crystal	symmetry	case	method	result	observed
orthorhombic Co2O3	#60	-	HSE06	calculated band gap Eg 3.6 eV	Co2O3 (phase not stated): band gap = 1.8 eV (approximate value)
triclinic La12CuNi5O24	#2	-	r2SCAN+U	ρ_calc 6.97 g/cm3; decomposition energy (negative if stable) 15 meV/atom	-
orthorhombic Sb(BF4)F4	#63	(110)-oriented surface	r2SCAN+rVV10	surface formation energy 0.1 J m-2	-
Bi(TeO3)I	P21/c	-	HSE06	calculated smallest direct gap 3.38 eV; calculated Eg (with SOC) 2.84 eV	-
hexagonal BeWN2	#186	-	r2SCAN	compression modulus 308 GPa	-
triclinic FeAl10Mo9O30	#1	-	r2SCAN+U	G 63 GPa; Young's modulus E 163 GPa	-
Ta2HgC	P63/mmc	(10-10) surface	r2SCAN+rVV10	surface formation energy 2.4 J m-2	-
trigonal TaMoTeF15	#147	-	r2SCAN+rVV10	net magnetic moment μ 0.0 Bohr magnetons per atom	-
NiGaSb	R-3m	(0001) surface, no spin	r2SCAN	E_vac − EF 4.6 eV	-
monoclinic Al3SbP2	#9	-	r2SCAN+rVV10	mean atomic volume 23 Å³/atom	-
tetragonal IrZnAl2	#123	-	r2SCAN+rVV10	mean atomic volume 14 Å³/atom	-
tetragonal Ca4BiPO	#129	no spin	r2SCAN+rVV10	mean atomic volume 24 Å³/atom	-
tetragonal Na2Y2Hg3	#123	-	r2SCAN+rVV10	G 15 GPa; Young's modulus E 37 GPa	-
cubic Zr3Zn	#223	-	r2SCAN	net magnetic moment μ 0.0 Bohr magnetons per atom	-
hexagonal Zr5CuGe3	#193	-	r2SCAN	heat of formation -0.7 eV/atom	-
orthorhombic Ba2BiVO6	#36	-	r2SCANh	calculated band gap Eg 4.0 eV	-
rhombohedral Y9Pd6H	#146	-	r2SCAN	net magnetic moment μ 0.0 Bohr magnetons per atom	-
tetragonal CdTe	#136	-	r2SCAN+rVV10	heat of formation -0.5 eV/atom	CdTe (F-43m): formation enthalpy = -92.5 kJ/mol (single crystal, 298 K)
monoclinic LaLuSe3	#11	-	r2SCAN with spin-orbit coupling	Eg (r2SCAN+SOC) 1.18 eV	-
monoclinic Sr2NiF6	#14	-	r2SCAN+U+rVV10 (on a learned potential's structures, which DFT didn't relax again where its forces were small, with any size correction from that potential's own relaxations)	F vacancy migration barrier along the lowest-energy path 0.10 eV	-
monoclinic RbKLiAlAs2	#12	-	HSE06+D3	net magnetic moment μ 0.0 Bohr magnetons per atom	-
cubic Si31C33	#215	-	HSE06	mean atomic volume 10 Å³/atom	-
orthorhombic Hg2Cd2TeS3	#35	-	r2SCAN+rVV10	net magnetic moment μ 0.0 Bohr magnetons per atom	-
orthorhombic LiTa2N3	#62	-	r2SCAN	calculated smallest direct gap 0.07 eV	-
In19Se18	P-6m2	-	r2SCAN+rVV10	net magnetic moment μ 0.0 Bohr magnetons per atom	-
NaLa(O2)2	I41/amd	(001) surface	r2SCAN	IP 5.1 eV	-
tetragonal Ti2Os4SnSi	#123	(001)-oriented surface	r2SCAN	surface formation energy 2.7 J m-2	-
rhombohedral Ba2InPaO6	#148	-	r2SCAN	calculated band gap Eg 3.6 eV	-
monoclinic BeSi4O9	#5	-	HSE06	heat of formation -2.9 eV/atom	-
Cu2CdSiS4	P21/m	-	r2SCAN+rVV10	heat of formation -0.6 eV/atom	-
tetragonal Y3O3TeI	#129	-	r2SCAN	ρ_calc 5.56 g/cm3; decomposition energy (negative if stable) 0 meV/atom; cohesive energy Ec 6.21 eV/atom	-
Sc6UO12	R-3	-	r2SCAN	ρ_calc 5.14 g/cm3; decomposition energy (negative if stable) 7 meV/atom; cohesive energy Ec 7.09 eV/atom	-